Calculated properties

Formula; System; Method; Remark; Result
InGaZnO4 (amorphous, low density, 4.75 g/cm³); "O atom (bonded to 1 In and 3 Zn; 3.27 Å from the defect) at interstitial H (charge +1; as a hydroxyl; nearest metals In at 2.5 Å, In at 2.6 Å, In at 2.7 Å, Zn at 2.9 Å and Ga at 3.2 Å)"; LAK on r2SCAN geometries; "such values missed their lab check; a learned potential made the glass"; ¹⁷O quadrupole coupling constant (C_Q) 3.00 MHz
amorphous SiO2 with 4.1 OH/nm²; "reaction O-H* + WCl5 → O-WCl4* + HCl at a full inhibitor layer of (dimethylamino)trimethylsilane (bound by SiMe3(NMe2) + H* → SiC3H9* + C2H7N; 2.8 per nm²), less one molecule per cell,, A = 1.45 nm², P = 10 Pa"; transition-state theory on rev-vdW-DF2//r2SCAN+rVV10; "not checked against measurements; one patch of a glass that a learned potential made; the slab has a lower form; with estimated vibrations"; "Arrhenius activation energy for desorption of the gaseous product at 400 °C 0.43 eV; log10 k in s⁻¹ for the product desorption step at 400 °C 12.4"
monoclinic HfO2; N-F pair (N_{i}–F_{O}), lowest-energy configuration for each charge state; HSE; not checked against measurements; "ΔE^f (q = 0, hydrostatic, ΔV/V0 = -1.5%) 129 meV; ΔE^f (q = 0, hydrostatic, ΔV/V0 = +1.5%) -112 meV; strain-induced shift in formation energy under -2% in-plane biaxial strain on (001), charge state q = 0 46 meV; strain-induced shift in formation energy under +2% in-plane biaxial strain on (001), charge state q = 0 -48 meV; ΔEf (q = 0) at -1% strain under uniaxial stress along [100] 38 meV; ΔEf (q = 0) at +1% strain under uniaxial stress along [100] -34 meV"
(2×2)-O/Ru(0001) (0.25 ML, hcp hollow); "surface Ru atom (bonded to 9 Ru, and to Hf of the adsorbate; 1.2 Å below the adsorbate-free surface's top heavy atom) beside the adsorbed product of the step HfCl4 → HfCl3* + Cl*, surface coverage 0.99 nm⁻²"; r2SCAN+rVV10; the product may have lower forms; "shortest Ru–Ru bond length 2.53 Å; d_max(Ru–Ru) 2.79 Å; surface–adsorbate Ru–Hf bond length 2.74 Å"
SiH3 on the Co/Si-terminated (110) surface of CoSi2; -; rev-vdW-DF2; this method missed its lab check; energy of formation from SiH4(g) and H2(g) -1.02 eV
HCl adsorbed on Mo(110) precovered with 8.0 Cl per nm²; 1.12 nm² cell; rev-vdW-DF2; this method missed its lab check on clean surfaces; adsorption energy (negative values indicate binding) -0.19 eV